Calculated properties

trigonal Bi2Mg2Yb (P-3m1) by r2SCAN+rVV10 → reflectance (450 nm) 48 %, reflectance (550 nm) 39 %, reflectance (633 nm) 35 %, reflectance (650 nm) 34 %
Cu4AuZn4 (I4/mmm) by r2SCAN → volume 13.1 Å³/atom